When hcp Hf (r2SCAN-relaxed structure) is calculated with PBEsol + Boltzmann transport with a constant mean free path (remark: the same calculation in r2SCAN missed its lab check), the ordinary low-field Hall coefficient R_H for B ∥ a at 295 K (negative for electrons) is -2.23 ×10⁻¹⁰ m³/C, the ordinary Hall coefficient R_0 in the low-field limit (T = 295 K, H ∥ c, negative for electrons) is 0.503 ×10⁻¹⁰ m³/C and the ordinary Hall coefficient R_0 in the weak-field limit at 295 K, averaged over directions (negative for electron-like carriers) is -1.32 ×10⁻¹⁰ m³/C.